Crystal & Symmetry & System & Method & Quadrupole coupling eQVzz/h of ⁶⁷Zn [MHz] & Net spin on the atom (in its Voronoi cell) [electrons] \\
\hline
wurtzite ZnO & P63mc & vacancy of Zn, charge -1, spin 1/2, about Cs symmetry, nucleus: Zn with 4 O at 1.96 to 1.98 Å, 3.56 Å from the atom with the most spin & r²SCAN on HSE06 geometries & -1.44 & 0.001 \\
InGaZnO4 & P2/m & Cr on Ga's site, Ga and Zn ordered in rows, charge 0, spin 3/2, about Cs symmetry, nucleus: Zn with 4 O at 1.98 to 2.01 Å, 3.35 Å from the atom with the most spin, mean of 2 alike & DD-PBE0 on HSE06 geometries & -5.91 & 0.003 \\